r2SCAN meta-GGA gives monoclinic Y₂Sc₃S₇ (#12) an ε_2^inter(3 eV) of 1.0 and an ε_2^inter(5 eV) of 7.5.